crystal	space group	case	theory	result
orthorhombic GeSc2SeTe3	#44	uniaxial strain ε = -1.6% along [010]	GGA-PBEsol	energy difference ΔE with respect to the unstrained lattice 3.385 meV/atom; longitudinal stress in uniaxial tension (+) or compression (−) -2.421 GPa
monoclinic Sr4RhTaO8	#12	sheared by +2.25% between the [100] and [010] axes	SevenNet-0 (machine-learned potential)	energy difference ΔE with respect to the unstrained lattice 1.087 meV/atom; tangential stress 1.056 GPa
tetragonal Co2NiIn	#139	+2.4% (001) biaxial strain, out-of-plane dimension fixed	PET-OMat-S (machine-learned potential)	energy difference ΔE with respect to the unstrained lattice 15.00 meV/atom; average in-plane stress (σxx + σyy)/2 (tensile > 0) 7.208 GPa
layered LiCoO2	R-3m	+1.5% uniaxial strain along [0001]	vdW-DF-cx	energy difference ΔE with respect to the unstrained lattice 1.141 meV/atom; longitudinal stress in uniaxial tension (+) or compression (−) 2.962 GPa
tetradymite-type Sb2SeTe2	-	biaxially strained by +2% in the (0001) plane	SevenNet-l3i5+D3(BJ) (machine-learned potential)	energy difference ΔE with respect to the unstrained lattice 3.791 meV/atom; average in-plane stress (σxx + σyy)/2 (tensile > 0) 1.012 GPa
cubic LiAg2	#227	biaxially strained by +1% in the (001) plane	MACE-MPA-0 (machine-learned potential)	energy difference ΔE with respect to the unstrained lattice 0.693 meV/atom; average in-plane stress (σxx + σyy)/2 (tensile > 0) 0.534 GPa
trigonal InAlAsSb	#156	uniaxial strain ε = -0.5% along [11-20]	PET-OMat-S+D3(BJ) (machine-learned potential)	energy difference ΔE with respect to the unstrained lattice 0.151 meV/atom; longitudinal stress in uniaxial tension (+) or compression (−) -0.315 GPa
trigonal Se	P3221	-1% biaxial strain in the (0001) plane	PBE+D3(BJ)	energy difference ΔE with respect to the unstrained lattice 0.571 meV/atom; average in-plane stress (σxx + σyy)/2 (tensile > 0) -0.318 GPa
rhombohedral Ca3BN2Br3	#155	biaxially strained by +3% in the (0001) plane	PET-MAD-S 1.6 (machine-learned potential)	energy difference ΔE with respect to the unstrained lattice 5.995 meV/atom; average in-plane stress (σxx + σyy)/2 (tensile > 0) 1.248 GPa
trigonal Cd2ZnSe3	#156	biaxially strained by +1.5% in the (11-20) plane	PET-OMAD-S (machine-learned potential)	energy difference ΔE with respect to the unstrained lattice 3.048 meV/atom; average in-plane stress (σxx + σyy)/2 (tensile > 0) 1.242 GPa
monoclinic Ti4GeSi7	#5	sheared by +1.2% between the [001] and [010] axes	SevenNet-0 (machine-learned potential)	energy difference ΔE with respect to the unstrained lattice 0.286 meV/atom; tangential stress 0.526 GPa
TiSnS4	P3m1	+2% biaxial strain in the (0001) plane, other dimensions held	PBE+D3(BJ)	energy difference ΔE with respect to the unstrained lattice 7.829 meV/atom; average in-plane stress (σxx + σyy)/2 (tensile > 0) 3.080 GPa
trigonal Cd2ZnS2Se	#156	biaxially strained by +2.25% in the (0001) plane	Stillinger-Weber (force field)	energy difference ΔE with respect to the unstrained lattice 10.53 meV/atom; average in-plane stress (σxx + σyy)/2 (tensile > 0) 3.044 GPa
RuPtGeSi	P21	-1.5% biaxial strain in the (010) plane	GGA-PBE	energy difference ΔE with respect to the unstrained lattice 4.759 meV/atom; average in-plane stress (σxx + σyy)/2 (tensile > 0) -3.505 GPa
monoclinic W2MoGeSi5	#8	biaxially strained by +1% in the (001) plane	PET-OMAD-S (machine-learned potential)	energy difference ΔE with respect to the unstrained lattice 4.296 meV/atom; average in-plane stress (σxx + σyy)/2 (tensile > 0) 4.921 GPa
orthorhombic Pd3P	#62	uniaxial strain ε = -1.6% along [010]	PET-OMAD-S (machine-learned potential)	energy difference ΔE with respect to the unstrained lattice 1.810 meV/atom; longitudinal stress in uniaxial tension (+) or compression (−) -2.589 GPa